Simulation summary

Task: estimate the DFT (r2SCAN) result for V_Nb^0 (next to 5 Nb and 3 Ta) in Ta2Nb5 in #12 (28-atom host supercell).
Answer: mean outward shift of the defect site's first shell of neighbours -0.118 Å and largest shift of a host atom 0.174 Å

Q: What does DFT (r2SCAN) give for a neutral Zn vacancy (next to 1 Se and 3 Te) in HgZn3SeTe3 in Amm2 (32-atom cell)?
A: The mean outward shift of the defect site's first shell of neighbours is -0.120 Å and the largest shift of a host atom is 0.354 Å.

Task: estimate the DFT (r2SCAN) result for V_Zn^0 in ZrRhZnIn in #216 (32-atom host supercell).
Answer: mean outward shift of the defect site's first shell of neighbours -0.089 Å and largest shift of a host atom 0.151 Å

Task: estimate the DFT (r2SCAN) result for V_Mg^0 (next to 1 Cu, 2 Ir, 5 La and 4 Mg) in Mg4La2IrCu in #38 (24-atom host supercell).
Answer: mean outward shift of the defect site's first shell of neighbours -0.002 Å and largest shift of a host atom 0.156 Å

Q: What does HSE06+D3 give for a neutral I vacancy in H4NI in P4/nmm (48-atom cell)?
A: The mean outward shift of the defect site's first shell of neighbours is -0.090 Å and the largest shift of a host atom is 0.145 Å.

Q: What does r2SCAN+D3(BJ) give for a neutral F vacancy (site 1 of 2) in NbS2F2 in P-1 (30-atom cell)?
A: The mean outward shift of the defect site's first shell of neighbours is -0.048 Å and the largest shift of a host atom is 0.691 Å.

Task: estimate the DFT (r2SCAN) result for Hf_Ti^0 (site 2 of 3) in HfTi5N6 in #123 (48-atom host supercell).
Answer: mean outward shift of the defect site's first shell of neighbours 0.036 Å and largest shift of a host atom 0.054 Å

Task: estimate the DFT (r2SCAN) result for Hf_Al^0 (site 2 of 2) in Hf2ZrRhAu2Al3 in #38 (36-atom host supercell).
Answer: mean outward shift of the defect site's first shell of neighbours 0.058 Å and largest shift of a host atom 0.102 Å

Q: What does DFT (r2SCAN) give for V_Pt^0 in CaPt2O4 in #131 (28-atom host supercell)?
A: The mean outward shift of the defect site's first shell of neighbours is 0.003 Å and the largest shift of a host atom is 0.234 Å.

Task: estimate the r2SCAN+rVV10 result for V_Se^0 (site 2 of 4) in PtSeTe in #156 (36-atom host supercell).
Answer: mean outward shift of the defect site's first shell of neighbours 0.004 Å and largest shift of a host atom 0.182 Å

Task: estimate the DFT (r2SCAN) result for a neutral Hf-on-Ta antisite (site 5 of 5) in HfTa7C8 in P2/m (32-atom cell).
Answer: mean outward shift of the defect site's first shell of neighbours 0.032 Å and largest shift of a host atom 0.034 Å

Q: What does DFT (r2SCAN) give for V_Ge^0 (site 1 of 2) in La8Ge5As in #82 (28-atom host supercell)?
A: The mean outward shift of the defect site's first shell of neighbours is 0.064 Å and the largest shift of a host atom is 0.132 Å.

Task: estimate the DFT (r2SCAN) result for V_Ru^0 in NbRu2Fe in #123 (32-atom host supercell).
Answer: mean outward shift of the defect site's first shell of neighbours -0.040 Å and largest shift of a host atom 0.088 Å

Q: What does DFT (r2SCAN) give for V_O^0 (site 2 of 3) in BaTiO3 in #12 (30-atom host supercell)?
A: The mean outward shift of the defect site's first shell of neighbours is 0.066 Å and the largest shift of a host atom is 1.406 Å.

Q: What does DFT (r2SCAN) give for a neutral Ga vacancy (7-fold site) in Sr3Ag2Ga7 in C2/m (36-atom cell)?
A: The mean outward shift of the defect site's first shell of neighbours is 0.007 Å and the largest shift of a host atom is 0.134 Å.

Task: estimate the DFT (r2SCAN) result for V_Au^0 in AuNiSb in #216 (24-atom host supercell).
Answer: mean outward shift of the defect site's first shell of neighbours -0.037 Å and largest shift of a host atom 0.051 Å